Computed values

At the DFT-HSE06 level, a neutral Ta-on-Ti antisite defect in Ti2TaSi6 (space group C222, orthorhombic) (36-atom cell, from the pure elements) (remark: doubtful: it includes the strain energy of another functional's geometry) shows an E_f of -0.05 eV.

According to DFT-HSE06, a neutral S vacancy (site 7 of 7) in CdZn7S7Se (space group Pm) (32-atom cell, from the pure elements) has an E_f of 3.87 eV.

According to N12, a neutral Co-on-Cr antisite defect in InCr4CoSe8 (space group F-43m, cubic) (28-atom cell, from the pure elements) (remark: doubtful: it includes the strain energy of another functional's geometry) has an E_f of 0.38 eV.

According to PET-OMat-S (machine-learned potential), a neutral Ge-on-As antisite in Cs2GeAs2 (space group Ibam) (30-atom cell, from the pure elements) has an E_f of 1.10 eV.